1. InBi₄Se₇ (P3̄m1, no. 164), neutral Inᵢ center, 36 atoms per supercell, pure elements as reference: SevenNet-0 (machine-learned potential) (remark: doubtful: it includes the strain energy of another functional's geometry) formation energy 0.81 eV
2. Rb₂Mn₃Se₄ (Ibam, no. 72), neutral Rbᵢ center, 36 atoms per supercell, pure elements as reference: PBEsol (remark: not the ground state) formation energy 0.62 eV
3. Ti₂TaSb (P4₂/mmc, no. 131), neutral V_Sb center, 32 atoms per supercell, pure elements as reference: r2SCAN formation energy 4.89 eV
4. InGa₃TeSe₃ (P1, no. 1), neutral V_Ga center (site 5 of 6), 32 atoms per supercell, pure elements as reference: HSE06+D3(BJ) (remark: doubtful: it includes the strain energy of another functional's geometry) formation energy 2.88 eV
5. Ta2Pt9Ni (P4/mmm), neutral Pt vacancy (site 3 of 4), 24-atom cell, from the pure elements: r2SCAN formation energy 1.84 eV
6. Hg6SeTe5 (P2), neutral Te-on-Hg antisite (site 2 of 4), 24-atom cell, from the pure elements: LAK (remark: doubtful: it includes the strain energy of another functional's geometry) formation energy 1.46 eV
7. SrAgSi (P6₃/mmc, no. 194), neutral V_Ag center, 24 atoms per supercell, pure elements as reference: r²SCAN+rVV10+SOC (remark: doubtful: it includes the strain energy of another functional's geometry) formation energy 1.44 eV
8. PdFeCl4 (I-4), neutral Fe-on-Pd antisite, 24-atom cell, from the pure elements: PBEsol formation energy 0.37 eV
9. Zr₅NbCN₅ (P4/mmm, no. 123), neutral Nb_Zr center (next to 1 C and 5 N), 48 atoms per supercell, pure elements as reference: r2SCAN formation energy 1.54 eV
10. Ca₂MgRuO₆ (C2/m, no. 12), neutral Mg_Ru center, 40 atoms per supercell, pure elements as reference: LDA (remark: doubtful: it includes the strain energy of another functional's geometry) formation energy 0.99 eV
11. monoclinic Ba₂CoSi₂O₇, neutral V_Ba center, 24 atoms per supercell, pure elements as reference: PBEsol formation energy 6.59 eV
12. Fe₃Co₄Pt (I4/mmm, no. 139), neutral Co_Pt center, 32 atoms per supercell, pure elements as reference: PBEsol formation energy 0.48 eV
13. MgO₈Cl₂ (P2₁/c, no. 14), neutral V_O center (site 1 of 4), 44 atoms per supercell, pure elements as reference: HSE06 formation energy 0.66 eV
14. KNiRhCl₆ (P312, no. 149), neutral Niᵢ center, 27 atoms per supercell, pure elements as reference: r2SCAN (remark: doubtful: it includes the strain energy of another functional's geometry) formation energy 2.15 eV
15. Hf₆PtAl₂ (P6̄2m, no. 189), neutral V_Hf center (12-fold site), 27 atoms per supercell, pure elements as reference: r2SCAN formation energy 3.09 eV
16. Ir₃Cu (C2/m, no. 12), neutral Cu_Ir center (next to 4 Cu and 8 Ir), Ir-rich limit, 36-atom supercell: PBEsol formation energy 0.05 eV